DFT results

DD-PBE0 on HSE06 geometries gives Ir(Sn) in rutile SnO₂ (space group P4₂/mnm) (charge +2, spin 1/2, about D2h symmetry, nucleus: Sn with 6 O at 2.04 to 2.16 Å, 3.75 Å from the atom with the most spin, mean of 4 alike) (remark: the isotropic part lacks core polarization) a Fermi contact term of the ¹¹⁹Sn hyperfine interaction of 19.6 MHz and an A_dip(¹¹⁹Sn) (A∥ = A_iso + 2A_dip) of 0.64 MHz.